DFT results

| Formula | Space group | Case | Method | Remark | Result |
|---|---|---|---|---|---|
| B4GaLu | Cmmm, #65 | - | PBEsol | - | bulk modulus 174 GPa |
| HfSi2Ti(100) surface | Pmn21, #31 | 5.6 Å film | revPBE | - | work function 3.6 eV |
| Cd2Co3Cu3N2 | P-4m2, #115 | Mn substituting for Cu (site 2 of 2), 16.7% Mn | PBE | - | lattice constant a 3.871 Å; lattice constant c 7.925 Å; mean distance from the doped site to its 2 nearest neighbours 1.894 Å; change in volume per atom -0.178 % |
| LaPd2Sb2(100) surface | P4/nmm, #129 | 4.7 Å film | PBE | - | work function 4.3 eV |
| VNbO4 | I-4m2 | (100) surface, 3.9 Å film | PBE | doubtful: the gap is so narrow that the bands may be crossed or inverted | calculated band gap 0.0 eV |
| F2H2K2Mg | I4/mmm, #139 | - | PBEsol | - | lowest optical phonon at the zone centre (negative if imaginary) 108.5 cm⁻¹; mean electronic relative permittivity 2.522; long-wavelength refractive index (mean over directions) 1.588; birefringence (extraordinary less ordinary index) 0.009 |
| GeSe2Sn | Pmc21, #26 | two-dimensional structure, 1 layer | rev-vdW-DF2 | - | formation energy -0.2 eV per atom |
| NiAs-type MnSb(10-10) surface | - | 10.6 Å film | PBE | - | surface energy 0.8 J/m² |